r2SCAN meta-GGA gives Si substituting for Al (next to 5 Al) in BaRhAl6 [P4/mmm] (1 in 24) a density of states within about 0.4 eV of the Fermi energy of 0.341 states/eV per atom.
r2SCAN+rVV10+SOC gives a lead-on-titanium substitution (next to 10 Pd and 4 Ti) in Ti3Pd5 [P4/mmm] (1 out of 12) a density of states within about 0.4 eV of the Fermi energy of 0.729 states/eV per atom.
MS1 gives neutral hydrogen in an interstitial position in MoCr4Pt [F-43m] (periodic cell with 24 atoms) a density of states within about 0.4 eV of the Fermi energy of 0.843 states/eV per atom.
r2SCAN meta-GGA predicts that a neutral C vacancy (site 2 of 2) in Zr5NbC6 [C2/m] (36-atom cell) has a density of states within about 0.4 eV of the Fermi energy of 0.204 states/eV per atom.